r2SCAN ΔSCF on r2SCAN+rVV10 geometries predicts that a surface Mo atom (bonded to 10 Mo, and to Cl of the adsorbate; level with the adsorbate-free surface's top heavy atom; one of 7 alike) beside reacted Si2Cl6 (split into 2 × ClSi (on Mo) and 4 × Cl (on Mo)) on bare Mo(110) (coverage 0.89 per nm²) (remark: its lab check passed, but had no case like this; other products may be lower) has a Mo 3d5/2 core-level binding energy (CLBE, Fermi-level reference, aligned to one measured peak) of 227.73 eV, a binding energy offset of the molybdenum 3d5/2 photoemission peak from the substrate's own peak of -0.16 eV, an initial-state Mo 3d5/2 chemical shift referenced to the substrate signal of -0.02 eV and a final-state (screening) contribution to the Mo 3d5/2 binding energy shift from the substrate line of -0.14 eV.